Calculated properties

Within r2SCAN, TaNb7N8 in P-6m2 is found to have a density of states within about 0.4 eV of the Fermi level of 0.184 states/eV per atom and an energy of mixing from NbN and TaN in the P63/mmc structure of -1.877 meV/atom.

SrRhIrGe2 in F222 was studied in r2SCAN, where its density of states within about 0.4 eV of the Fermi level equals 0.282 states/eV per atom.

A neutral Ru antisite on the Ge site (RuGe) (8-fold site) in Ru3PtNi3Ge4 in P3m1 (calculated in a cell of 33 atoms) was studied in AM05, where its density of states within about 0.4 eV of the Fermi level equals 0.798 states/eV per atom.

Within r2SCAN+rVV10, a Ni substitutional on Cu (NiCu) in LaCu2Sb2Se2O4 in Fmmm (site fraction 1/6) is found to have a density of states within about 0.4 eV of the Fermi level of 0.271 states/eV per atom, a spin polarisation near the Fermi level of -6.47 %, a net spin moment of the cell of 1.188 μB and a largest spin moment on one atom of 0.933 μB.

Within HSE06, a neutral O interstitial in La2Pd3AuAs4 in P-4m2 (30-atom cell) is found to have a density of states within about 0.4 eV of the Fermi level of 0.259 states/eV per atom.

Within HSE03, the neutral Sc vacancy (VSc) in ScPt2Zn in I4/mmm (calculated in a cell of 32 atoms) is found to have a density of states within about 0.4 eV of the Fermi level of 0.254 states/eV per atom.

A Zr substitutional on Ti (ZrTi) (site 3 of 3) in MgTi5N6 in C2/m (site fraction 1/15) was studied in HSE06, where its density of states within about 0.4 eV of the Fermi level equals 0.240 states/eV per atom.

A neutral Ga self-interstitial (Ga(i)) in BaGa in P63/mmc (calculated in a cell of 24 atoms) was studied in PBEsol (remark: doubtful), where its density of states within about 0.4 eV of the Fermi level equals 0.761 states/eV per atom.

A Hf substitutional on La (HfLa) in LaRuFeP2 in I-4m2 (site fraction 1/5) was studied in vdW-DF3-opt2, where its density of states within about 0.4 eV of the Fermi level equals 0.547 states/eV per atom.

Within SCAN+rVV10, Al2C in P63/mmc is found to have a density of states within about 0.4 eV of the Fermi level of 0.047 states/eV per atom.

Within PBEsol, a neutral Co-on-Ti antisite in TiCoAl2 in P4/mmm (32-atom cell) is found to have a density of states within about 0.4 eV of the Fermi level of 0.750 states/eV per atom, a spin polarisation near the Fermi level of -1.39 %, a net spin moment of the cell of 1.569 μB and a largest spin moment on one atom of 1.118 μB.

Within HSE06, the neutral Ir vacancy (VIr) (site 2 of 3) in MoIr2Co in Amm2 (calculated in a cell of 32 atoms) is found to have a density of states within about 0.4 eV of the Fermi level of 0.428 states/eV per atom, a spin polarisation near the Fermi level of 13.24 % and a largest spin moment on one atom of 2.004 μB.

Within PBEsol, Zr2ZnO in Cmcm is found to have a density of states within about 0.4 eV of the Fermi level of 0.527 states/eV per atom, a shear modulus (Hill average) of 74.09 GPa, a Young's modulus (Hill average) of 191.2 GPa, a Poisson's ratio (Hill average) of 0.291, a longitudinal speed of sound in a polycrystal of 5.867 km/s and a transverse speed of sound in a polycrystal of 3.187 km/s.

A neutral Hf antisite on the Al site (HfAl) (next to 3 Al, 1 Hf and 12 Mn) in HfMn8Al3 in P3m1 (calculated in a cell of 36 atoms) was studied in PBEsol, where its density of states within about 0.4 eV of the Fermi level equals 1.056 states/eV per atom, its spin polarisation near the Fermi level equals 1.67 %, its net spin moment of the cell equals 1.739 μB and its largest spin moment on one atom equals 0.524 μB.

Mg3Y3PdCuGa in P3 was studied in HSE12s, where its density of states within about 0.4 eV of the Fermi level equals 0.622 states/eV per atom.

Within GAM, Fe substituting for Rh in Hf3Rh2In3 in P-62m (1 in 6) is found to have a density of states within about 0.4 eV of the Fermi level of 0.564 states/eV per atom.